Within r²SCAN+rVV10//rev-vdW-DF2, Rh(CH2CHCHCH2)* + O* → Rh(CH2CHCHCH)* + OH* on Rh(100) (remark: the same calculation in rev-vdW-DF2 missed its lab check) is found to have an E_a relative to separately adsorbed reactants of 1.33 eV.